Calculated properties

With RPBE, we obtain for the NbMnCo4(111) surface (space group F-43m) (slab: large) a RPBE-calculated carbon adsorption energy ΔE_C* of 1.66 eV, a RPBE-calculated oxygen adsorption energy ΔE_O* of -1.31 eV and a RPBE adsorption energy of C relative to that of O of 2.968 eV. Calculations on the A15 Nb3In(211) surface with RPBE yield a RPBE-calculated carbon adsorption energy ΔE_C* of 0.63 eV. Calculations on the FeCuAl(110) surface (space group P4/nmm) with RPBE yield a RPBE-calculated carbon adsorption energy ΔE_C* of 1.76 eV. With RPBE, we obtain for YZr2N3 (space group I4/mmm) a RPBE-calculated carbon adsorption energy ΔE_C* of 2.58 eV. With RPBE, we obtain for the MnCo2Ga4(01-15) surface (space group R-3m) a RPBE-calculated carbon adsorption energy ΔE_C* of 2.70 eV. With RPBE, we obtain for the (111) surface of ScNi4Sn (space group F-43m) (slab: large) a RPBE-calculated carbon adsorption energy ΔE_C* of 2.04 eV, a RPBE-calculated oxygen adsorption energy ΔE_O* of -0.37 eV and a RPBE adsorption energy of C relative to that of O of 2.41 eV. With RPBE, we obtain for the Sr3MgAu3(20-1) surface (space group C2/m) a RPBE-calculated carbon adsorption energy ΔE_C* of 3.77 eV. Calculations on the CuAu-I ordered InGaAs2(112) surface with RPBE yield a RPBE-calculated carbon adsorption energy ΔE_C* of 4.33 eV. With RPBE, we obtain for the FeSi-type manganese monosilicide(100) surface (slab: large) a RPBE-calculated carbon adsorption energy ΔE_C* of 2.48 eV, a RPBE-calculated oxygen adsorption energy ΔE_O* of -0.44 eV and a RPBE adsorption energy of C relative to that of O of 2.92 eV. With RPBE, we obtain for the (001) surface of LuYRh8B8 (space group P-4m2) a RPBE-calculated carbon adsorption energy ΔE_C* of 2.09 eV. Calculations on the NiRuS4(001) surface (space group P2_1/c) with RPBE yield a RPBE-calculated carbon adsorption energy ΔE_C* of 2.91 eV. Calculations on Hf4Zr3N8 (space group C2/m) with RPBE yield a RPBE-calculated carbon adsorption energy ΔE_C* of 3.09 eV. With RPBE, we obtain for the Ca3Ni4As4(001) surface (space group Immm) (slab: large) a RPBE-calculated carbon adsorption energy ΔE_C* of 3.085 eV. With RPBE, we obtain for Sc6O5 (space group C2/m) a RPBE-calculated carbon adsorption energy ΔE_C* of -0.62 eV. With RPBE, we obtain for the SrLa4Pt4(110) surface (space group I4/m) a RPBE-calculated carbon adsorption energy ΔE_C* of 3.37 eV, an energy of adsorption of CH3 (GGA-RPBE) of 0.58 eV and a RPBE adsorption energy of C relative to that of CH3 of 2.79 eV. Calculations on the Fe5Ga2Si(010) surface (space group C2/m) (slab: large) with RPBE (remark: relaxed again into space group R-3m) yield a RPBE-calculated carbon adsorption energy ΔE_C* of 1.84 eV, a RPBE-calculated oxygen adsorption energy ΔE_O* of -0.44 eV and a RPBE adsorption energy of C relative to that of O of 2.29 eV.